First-principles data

We ran r²SCAN with half a core hole on an O atom (neighbours Zn at 1.91 Å (which has 4 O), Zn at 1.94 Å (4 O), Zn at 1.97 Å (4 O), Zn at 2.01 Å (4 O)) in non-crystalline In-Zn oxide of metal composition In:Zn = 1:2 (non-defective cell, melt-quench realization 2, spectrum broadened by 1 eV, photon energies calibrated using the experimental ZnO peak) (remark: not checked against measurements; a learned potential made the glass) and found that its O K-edge XANES peak height (absolute cross section, peak 1 of 3) is 1.38 Mb, its cross section at the 2nd of 3 maxima in the O K-edge NEXAFS is 1.15 Mb and its peak absorption cross section σ_peak at the oxygen K edge (3rd peak out of 3) is 0.57 Mb.
When the Σ11 (332)[1-10] symmetric tilt grain boundary in rock-salt HfN is calculated with LAK + Landauer transport (remark: the same calculation in r2SCAN missed its lab check on pure metals' clean boundaries; may depend on the cell's size), the resistance–area product (RA) is 1.97 fΩ m², the mean electron reflection probability is 69.7 % and the G/A (Landauer) is 0.3547 ×10¹⁵ S/m².